Simulation summary

Crystal, Symmetry, Case, Theory, Result
monoclinic IrCuAl5, Cm, -, LAK, mean density of states in a window of roughly ±0.2 eV centred on EF 0.282 states/eV per atom
tetragonal CaNi2As2, I4/mmm, on the lattice of EuNi2As2, DFT (PBE), mean density of states in a window of roughly ±0.2 eV centred on EF 0.536 states/eV per atom
trigonal Ru3Ir2Co, P-3m1, -1.5% uniaxial strain along [0001], DFT (PBE), mean density of states in a window of roughly ±0.2 eV centred on EF 1.062 states/eV per atom; spin polarization near the Fermi level -7.07 %; largest single-site spin moment (m_max) 1.209 μ_B
orthorhombic ordered NiGe0.5Si0.5, Pmn2_1, -, DFT (PBE), mean density of states in a window of roughly ±0.2 eV centred on EF 0.259 states/eV per atom
hexagonal Ag3Sn, P-6m2, at 10 GPa, WC, mean density of states in a window of roughly ±0.2 eV centred on EF 0.257 states/eV per atom; mean Fermi velocity ⟨vF⟩ 12.41 10⁵ m/s
CoC, Pnma, -, r2SCAN meta-GGA, mean density of states in a window of roughly ±0.2 eV centred on EF 0.667 states/eV per atom; spin polarization near the Fermi level -38.85 %; largest single-site spin moment (m_max) 1.820 μ_B
rock-salt VN, Fm-3m, -, WC, mean density of states in a window of roughly ±0.2 eV centred on EF 0.820 states/eV per atom; mean Fermi velocity ⟨vF⟩ 4.414 10⁵ m/s
RuCo3Ge2Si2, Cm, -, optB86b-vdW, mean density of states in a window of roughly ±0.2 eV centred on EF 0.585 states/eV per atom
nisbite (nickel diantimonide), -, -1.2% biaxial strain in the (001) plane, SCAN, mean density of states in a window of roughly ±0.2 eV centred on EF 0.397 states/eV per atom
orthorhombic TiNb, Pmm2, -, r2SCAN meta-GGA, mean density of states in a window of roughly ±0.2 eV centred on EF 1.239 states/eV per atom
CuVOTe, P4/nmm, +1% biaxial strain in the (001) plane, PBE+U, mean density of states in a window of roughly ±0.2 eV centred on EF 0.268 states/eV per atom; spin polarization near the Fermi level 55.84 %; largest single-site spin moment (m_max) 2.021 μ_B
SiC, P-6m2, -, rVV10, mean density of states in a window of roughly ±0.2 eV centred on EF 0.089 states/eV per atom